{"formula": "La3Bi2Te3", "sg": "I4/mmm", "xc": "r2SCAN+rVV10", "E_form [eV/atom]": -1.5}
{"formula": "MgZn2As2", "sg": "P-3m1", "case": "temperature: 300", "xc": "DFT-r2SCAN", "r2SCAN Boltzmann-transport lattice thermal conductivity κl along the best-conducting direction at room temperature [W m-1 K-1]": 2.74, "average LTC at room temperature excluding isotope scattering, from r2SCAN Boltzmann transport calculations [W m-1 K-1]": 2.44, "four-phonon (4ph) share of scattering among the phonons responsible for heat transport at room temperature from the Peierls–Boltzmann equation in r2SCAN [%]": 11.1, "Λ50 at room temperature (phonon BTE, r2SCAN) [nm]": 12.0, "κL along a at room temperature (BTE, r2SCAN) [W m-1 K-1]": 2.74, "phonon thermal conductivity along b at room temperature from r²SCAN Boltzmann transport calculations [W m-1 K-1]": 2.74}
{"formula": "BaCd3Sn4P8", "sg": "P-4", "xc": "DFT-r2SCAN", "density ρ [g/cm³]": 4.53, "energy relative to the most stable decomposition products [meV atom⁻¹]": 134, "cohesive energy [eV/atom]": 3.03}
{"formula": "NaLaAlSbO6", "sg": "R3", "xc": "DD-r2SCANH with spin-orbit coupling", "difference between the lowest direct and fundamental band gaps (E_dir − Eg) in DD-r2SCANH [eV]": 0.11}